When ScHfP2 (R-3m, #166) is calculated with r²SCAN, the cell volume per atom is 18.2 A^3/atom.
When C12H11Cl2N3Zn (P-1) is calculated with r2SCAN+rVV10, the density of states effective mass for electrons is 4.6 m_0, the effective density of states for electrons at T = 300 K is 2.5e+20 per cm³, the energy difference between the first and second conduction bands is 0.11 eV, the hole effective mass m_p* is 4.9 m_0, the density-of-states mass m_d* for holes is 6.8 m_0 and the valence band effective density of states N_v at 300 K is 4.4e+20 per cm³.
We ran r2SCAN+rVV10 shifted to the HSE06 gap on PTeCl9 (Ima2, #46) and found that its E_onset (direct absorption, α = 1/μm) is 3.11 eV, its theoretical excess of the optical onset over the energy gap is 0.24 eV, its E_onset (direct absorption, α = 10/μm) is 3.24 eV, its α_dir(589 nm) is 0.00 per μm and its η_max of an ideal 0.5 μm thick solar cell (direct transitions only) is 3.5 %.
We ran r²SCAN on Cr2IrC (P63/mmc, #194) and found that its imaginary part of the interband dielectric function at 3 eV is 18 and its imaginary part of the interband dielectric function at 5 eV is 9.5.